First-principles data

crystal  method  remark  result
germanium (110) with an α-FeSi2 overlayer  r2SCAN with HSE06 band edges  -  n-type Schottky barrier height 0.582 eV; p-type Schottky barrier height 0.0708 eV
I4/mmm HfH2(101) on Fm-3m GeTe(100)  r2SCAN+rVV10 with HSE06 band edges  this method failed a lab check: a barrier's change between two metals on one substrate  n-type Schottky barrier height 0.263 eV; p-type Schottky barrier height 0.0181 eV
cubic sodium fluoride (100) contacted by cubic hafnium carbide (100)  r2SCAN+rVV10 with HSE06 band edges  this method failed a lab check: a barrier's change between two metals on one substrate  n-type Schottky barrier height 2.00 eV; p-type Schottky barrier height 6.84 eV
rhombohedral lanthanum aluminate (10-14) contacted by fcc aluminum (110)  r2SCAN+rVV10 with HSE06 band edges  this method failed a lab check: a barrier's change between two metals on one substrate  n-type Schottky barrier height 1.37 eV; p-type Schottky barrier height 3.87 eV
I4/mmm MoSi2(001) on Pmn21 Cu2CdSiSe4(010)  r2SCAN+rVV10 with HSE06 band edges  this method failed a lab check: a barrier's change between two metals on one substrate  n-type Schottky barrier height 0.339 eV; p-type Schottky barrier height 1.23 eV
monolayer HfS2 on Cu3Au(111)  r2SCAN+rVV10 with HSE06 band edges  this method failed a lab check: a barrier's change between two contacts, against spectra  n-type Schottky barrier height 0.277 eV; p-type Schottky barrier height 1.78 eV
Fm-3m ZrN(100) on Pm-3m CsPbF3(100)  r2SCAN+rVV10 with HSE06 band edges  this method failed a lab check: a barrier's change between two metals on one substrate  n-type Schottky barrier height -0.319 eV; p-type Schottky barrier height 3.08 eV
Rh(111) on LaAlO3(10−10) (rhombohedral perovskite structure)  r2SCAN+rVV10 with HSE06 band edges  -  n-type Schottky barrier height 2.44 eV
cubic ErNiSb (110) contacted by α-Ti3SiC2 (10-12)  r2SCAN+rVV10 with HSE06 band edges  this method failed a lab check: a barrier's change between two metals on one substrate; 4f levels left out  n-type Schottky barrier height 0.211 eV; p-type Schottky barrier height 0.187 eV
hexagonal barium nickelate (10-10) contacted by cubic hafnium nitride (100)  r2SCAN+rVV10 with HSE06 band edges  this method failed a lab check: a barrier's change between two metals on one substrate  n-type Schottky barrier height 0.532 eV; p-type Schottky barrier height 2.66 eV
cubic sodium sulfide (110) contacted by trigonal Co2AlSi2 (11-20), fit 3  r2SCAN+rVV10 with HSE06 band edges  this method failed a lab check: a barrier's change between two metals on one substrate  n-type Schottky barrier height 0.699 eV; p-type Schottky barrier height 2.89 eV
tetragonal barium titanate (100) contacted by hexagonal carbon (0001), fit 2  r2SCAN+rVV10 with HSE06 band edges  this method failed a lab check: a barrier's change between two metals on one substrate  n-type Schottky barrier height 2.62 eV; p-type Schottky barrier height 0.661 eV
Fm-3m Pt(110) on Pm-3m PbTiO3(110), fit 4  r2SCAN+rVV10 with HSE06 band edges  this method failed a lab check: a barrier's change between two metals on one substrate  n-type Schottky barrier height 0.767 eV; p-type Schottky barrier height 1.94 eV
tetragonal XeIF7 (001) contacted by tetragonal diiron boride (001)  r2SCAN+rVV10 with HSE06 band edges  this method failed a lab check: a barrier's change between two metals on one substrate  n-type Schottky barrier height 1.18 eV; p-type Schottky barrier height 3.52 eV
orthorhombic lanthanum yttrium oxide (110) contacted by fcc gold (111), fit 3  r2SCAN+rVV10 with HSE06 band edges  this method failed a lab check: a barrier's change between two metals on one substrate  n-type Schottky barrier height 3.81 eV; p-type Schottky barrier height 2.54 eV
rhombohedral barium hexafluorosilicate (11-20) contacted by cubic lanthanum antimonide (100)  r2SCAN+rVV10 with HSE06 band edges  this method failed a lab check: a barrier's change between two metals on one substrate  n-type Schottky barrier height 3.26 eV; p-type Schottky barrier height 7.06 eV
scheelite-type zirconium germanate (112) contacted by orthorhombic AuSn4 (110)  r2SCAN+rVV10 with HSE06 band edges  this method failed a lab check: a barrier's change between two metals on one substrate  n-type Schottky barrier height 2.10 eV; p-type Schottky barrier height 3.72 eV
trigonal tellurium (10-10) contacted by hexagonal dihafnium sulfide (0001)  r2SCAN+rVV10 with HSE06 band edges  this method failed a lab check: a barrier's change between two metals on one substrate  n-type Schottky barrier height 0.507 eV; p-type Schottky barrier height -0.0952 eV
cubic magnesium aluminate (111) contacted by WC-type molybdenum phosphide (0001)  r2SCAN+rVV10 with HSE06 band edges  this method failed a lab check: a barrier's change between two metals on one substrate  n-type Schottky barrier height 2.96 eV; p-type Schottky barrier height 4.31 eV
tetragonal cadmium tin phosphide (110) contacted by cubic yttrium hexaboride (110)  r2SCAN+rVV10 with HSE06 band edges  this method failed a lab check: a barrier's change between two metals on one substrate  n-type Schottky barrier height 0.557 eV; p-type Schottky barrier height 0.642 eV
cubic germanium telluride (110) contacted by C15 YRh2 (110)  r2SCAN+rVV10 with HSE06 band edges  this method failed a lab check: a barrier's change between two metals on one substrate  n-type Schottky barrier height 0.355 eV; p-type Schottky barrier height -0.0737 eV
tetragonal copper aluminum disulfide (101) contacted by fcc gold (111)  r2SCAN+rVV10 with HSE06 band edges  this method failed a lab check: a barrier's change between two metals on one substrate  n-type Schottky barrier height 1.87 eV; p-type Schottky barrier height 1.27 eV
orthorhombic Ag2BaSnSe4 (001) contacted by fcc aluminum (111), fit 3  r2SCAN+rVV10 with HSE06 band edges  this method failed a lab check: a barrier's change between two metals on one substrate  n-type Schottky barrier height 0.720 eV; p-type Schottky barrier height 0.152 eV
rhombohedral RbLaSe2 (10-14) contacted by fcc silver (100), fit 2  r2SCAN+rVV10 with HSE06 band edges  this method failed a lab check: a barrier's change between two metals on one substrate  n-type Schottky barrier height 0.720 eV; p-type Schottky barrier height 2.15 eV